Simulation summary

One triplet O2 molecule in amorphous HfSiO4 was studied in r2SCAN+rVV10 (remark: not checked against measurements; a learned potential made the glass; the search can miss sites where the gas takes an electron or reacts), where its solution energy at the most stable site (relative to the free gas, negative if bound, median of 5 cells) equals -0.35 eV and its energy of solution from the free gas into the most stable site, zero-point energy included (negative if bound, median of 5 simulation cells) equals -0.33 eV. Within r2SCAN on r2SCAN+rVV10 geometries, one HCl molecule in low-density amorphous form of SiO₂ (remark: not checked against measurements; the glass is a bond-switching model) is found to have a solution energy at the most stable site (relative to the free gas, negative if bound, median of 5 cells) of -0.21 eV. One HF molecule in hydrogenated amorphous silicon carbonitride (SiCN:H) with 21% H (modelled as Si46N32C26H28) was studied in rev-vdW-DF2 on r2SCAN+rVV10 geometries (remark: not checked against measurements; the glass is a bond-switching model; for the intact gas, which may also react with the glass), where its solution energy at the most stable site (relative to the free gas, negative if bound, median of 5 cells) equals -0.72 eV. Within r2SCAN on r2SCAN+rVV10 geometries, one HCl molecule in fluorine-doped silicate glass (SiOF) with 7 at% F (Si₃₆F₈O₆₈ supercell) (remark: not checked against measurements; the glass is a bond-switching model) is found to have a solution energy at the most stable site (relative to the free gas, negative if bound, median of 5 cells) of -0.17 eV. Within r2SCAN+rVV10, one triplet O2 molecule in amorphous Si₃₆O₇₅H₆ cell representing SiO₂ with one OH per six silicon atoms (remark: not checked against measurements; the glass is a bond-switching model; the search can miss sites where the gas takes an electron or reacts) is found to have a solution energy at the most stable site (relative to the free gas, negative if bound, median of 5 cells) of -0.32 eV and an energy of solution from the free gas into the most stable site, zero-point energy included (negative if bound, median of 5 simulation cells) of -0.29 eV. One Ar atom in phosphosilicate glass with one P to eight Si (modelled as Si32P4O74) was studied in r2SCAN on r2SCAN+rVV10 geometries (remark: not checked against measurements; the glass is a bond-switching model), where its solution energy at the most stable site (relative to the free gas, negative if bound, median of 5 cells) equals -0.04 eV. Within r2SCAN+rVV10, one CO2 molecule in B/P co-doped amorphous silica (3 B and 2 P per 14 Si, Si₂₈B₆P₄O₇₅ supercell) (remark: not checked against measurements; the glass is a bond-switching model) is found to have a solution energy at the most stable site (relative to the free gas, negative if bound, median of 5 cells) of -0.48 eV and an energy of solution from the free gas into the most stable site, zero-point energy included (negative if bound, median of 5 simulation cells) of -0.46 eV. Within PBE0-D3(BJ) on r2SCAN+rVV10 geometries, one triplet O2 molecule in OSG network (SiCOH) of composition Si₃₂C₁₆O₄₈H₃₂ whose bridging units are 25% CH₂ (remark: not checked against measurements; the glass is a bond-switching model; the search can miss sites where the gas takes an electron or reacts) is found to have a solution energy at the most stable site (relative to the free gas, negative if bound, median of 5 cells) of -0.22 eV.